Simulation summary

Compound & Space group & Case & Functional & Result \\
\hline
Ir$_{3}$CoLa$_{2}$As$_{4}$ & P$\bar{4}$m2, No. 115 & - & DFT (r2SCAN) & calculated E$_{g}$^SOC 0.00 eV \\
RuSc$_{6}$As$_{2}$ & P$\bar{6}$2m, No. 189 & ruthenium-99 Mössbauer spectra & DFT (r2SCAN) & Ru Mössbauer isomer shift with respect to ruthenium metal 0.33 mm/s; quadrupole coupling eQV_zz at the Ru site 0.58 mm/s; principal EFG component V$_{zz}$ at the Ru site 7.50 ×10²¹ V/m²; electric field gradient asymmetry η at the ruthenium nucleus 0.23 \\
RhBaGe & P4/nmm, No. 129 & - & r²SCAN+rVV10 & intraband plasma frequency 2.48 eV; v$_{F}$,rms 3.94 ×10⁵ m/s; product of resistivity and mean free path 32.8 ×10⁻¹⁶ Ω m²; ω$_{p}$,min 1.61 eV; maximum plasma frequency 2.82 eV; resistivity–mean free path product along the best axis 25.9 ×10⁻¹⁶ Ω m² \\
LaNi4Ga & Cmmm & - & DFT (r2SCAN) & bulk modulus B 139 GPa \\
BaNdCuO2(BO3) & P4bm & - & DFT (r2SCAN) & ab-plane effective electron mass 0.67 m_0; effective electron mass in the c direction 41 m_0 \\
Pr5Ni6In11 & Cmmm & - & DFT (r2SCAN) & bulk modulus B 83 GPa \\
RhFeTi$_{2}$Sb$_{2}$ & R3m, No. 160 & - & DFT (r2SCAN) & bulk modulus B 124 GPa \\
MnGeF$_{6}$ & R$\bar{3}$, No. 148 & - & r²SCAN+U shifted to the HSE06 gap & n$_{∞}$ 1.45; high-frequency dielectric constant ε$_{∞}$ 2.12; refractive index at 589 nm 1.46; long-wavelength refractive-index anisotropy 0.003; Δn(589 nm) 0.004; Abbe number 77 \\
BiGaCo$_{2}$Nb$_{2}$ & I$\bar{4}$2d, No. 122 & - & DFT (r2SCAN) & shear modulus 83.1 GPa; Young's modulus (Y) 213 GPa; negative ratio of transverse to axial strain 0.28; calculated density 9.52 g/cm^3; bulk modulus (K) 163 GPa; universal anisotropy 0.11 \\
Al$_{3}$GaZn$_{4}$Ca$_{2}$ & P$\bar{4}$m2, No. 115 & - & DFT (r2SCAN) & Zn–Al nearest-neighbor distance 2.50 Å; Zn–Ga nearest-neighbor distance 2.59 Å; Ca–Zn nearest-neighbor distance 3.18 Å \\
Na$_{6}$H$_{5}$F & C2/m, No. 12 & - & DFT (r2SCAN) & formation enthalpy -0.7 eV/atom \\
Mg$_{6}$Cs$_{7}$F$_{19}$ & C2/m, No. 12 & - & DFT (r2SCAN) & number of electrons in occupied 5p states per Cs atom 5.9; occupied Cs 5p band centre relative to the VBM -4.45 eV; number of electrons in occupied 2p states per F atom 5.8; occupied F 2p band centre relative to the VBM -1.10 eV \\
BeTl$_{3}$F$_{5}$ & I4/mcm, No. 140 & - & DFT (r2SCAN) & effective mass of electrons 0.56 m_0 \\
NiRb$_{3}$O$_{2}$ & P4$_{1}$2$_{1}$2, No. 92 & - & DFT (r2SCAN) & magnitude of e²qQ/h at the O site 2.59 MHz; highest O NQR frequency 0.769 MHz \\
Sc3Rh2PdSn3 & P-62m & - & DFT (r2SCAN) & small-sphere absorption in water over the 400–700 nm range 12 μm²/μm³; small-sphere absorption in water over the 700–1350 nm range 4.4 μm²/μm³ \\
Nb$_{8}$C$_{2}$N & C2/m, No. 12 & - & DFT (r2SCAN) & unscreened Drude ħω_p 3.50 eV; smallest principal Drude plasma energy ħω_p 3.37 eV; lowest plasmon energy ħω_pl 21.02 eV; solar absorptance of an opaque sample 41 %; visible transmittance T$_{vis}$ at a film thickness of 10 nm 18 %; width of the hyperbolic region 0.00 eV \\